DFT results

Zr4TiGa (P4/mmm)
functional: GGA-PBEsol
density of states within about 0.2 eV of the Fermi level: 1.093 states/eV per atom
shear modulus (Hill average): 34.13 GPa
Young's modulus (Hill average): 92.47 GPa
elastic constant C11: 158.6 GPa
elastic constant C12: 61.69 GPa
elastic constant C13: 94.73 GPa